{"compound": "F-43m InP containing 6.1×10²⁰ cm⁻³ of Mn_In defects (3.12% of In sites)", "system": "periodic array of neutral dopants, at the undoped r2SCAN+rVV10 lattice, a competing form, site symmetry -43m", "method": "r2SCAN", "remark": "not checked against measurements", "energy above the most stable configuration (-43m site symmetry) [eV]": 1.48, "average distance from Mn to its nearest neighbors [Å]": 2.252, "magnitude of the Mn off-centring from the lattice site [Å]": 0.00}